formula; symmetry; system; theory; static dielectric constant κ; expt.
sodium yttrium ruthenium hydride (NaYRuH6); F-43m; -; DFT-PBEsol; 12.1; -
Li2O; Pnma; -0.5% uniaxial strain along [010]; DFT-r2SCAN; 13.0; unstrained Li2O (Fm-3m): static permittivity = 6 (at 7-15 GHz, before irradiation, microwave cavity perturbation)